With r²SCAN, we obtain for P on Zn's site in ZnTe (F-43m) (charge +1) an on-site force constant of P (in any direction) of 5.5 eV/Å².